Calculations on the reaction Mo(PhEt)2 → Mo(PhEt)* + PhEt (Mo(PhEt)2 = bis(ethylbenzene)molybdenum) on clean amorphous HfO2 (A = 1.19 nm² per cell) with r²SCAN+rVV10 (remark: not checked against measurements; one patch of a glass that a learned potential made) yield a ΔE_rxn (separated reactants → separated products) of -0.82 eV.
With rev-vdW-DF2//r²SCAN+rVV10, we obtain for the reaction O-[C3H9Si]* + LaCp3 → O-La(C5H5)2* + [C3H9Si]C5H5 (LaCp3 = tris(cyclopentadienyl)lanthanum) at a full inhibitor layer of (dimethylamino)trimethylsilane (bound by SiMe3(NMe2) + H* → SiC3H9* + C2H7N; 2.8 per nm²) on amorphous SiO2 with 4.1 OH per nm² (1.45 nm² cell) (remark: not checked against measurements; one patch of a glass that a learned potential made; the slab has a lower form) a ΔE, separated reactants → adsorbed products of 0.93 eV and a ΔE_rxn (separated reactants → separated products) of 0.59 eV.
With r²SCAN+rVV10, we obtain for the reaction C4H11Si* → C4H9* + H2Si* at a full inhibitor layer of butylsilane (bound by SiH3(nBu) → SiC4H11* + ½ H2; 4.7 per nm²) on bare W(110) (1.48 nm² cell) (remark: this method missed its lab check on layers' densities and losses; the products may lie far above their lowest places) an E_rxn, adsorbed final state of 1.71 eV.
With optB88-vdW//r²SCAN+rVV10, we obtain for the reaction [C6H6N]* + ZrCl4 → Cl* + [C6H6N]ZrCl3 at a full inhibitor layer of aniline (bound by aniline → C6H6N* + ½ H2; 4.5 per nm²) on clean TiN(100) (A = 1.78 nm² per cell) (remark: not checked against measurements; in the adsorbed product the ligand only bridges to the surface) a ΔE, separated reactants → adsorbed products of 0.59 eV.